DFT results

Compound & Space group & Method & Result \\
\hline
Zn₂GeSiN₄ & P2₁ & r²SCAN & average bond length from Zn to its 4 closest atoms 2.045 Å \\
Y₃TiCd₅Si₆ & P31m & PBEsol & ρ_calc 5.393 g/cm³; mean nearest-neighbour (NN) spacing 2.638 Å; unit-cell edge length a 7.396 Å; lattice constant c 6.795 Å; average bond length from Ti to its 7 closest atoms 2.745 Å; average bond length from Cd to its 7 closest atoms 2.856 Å \\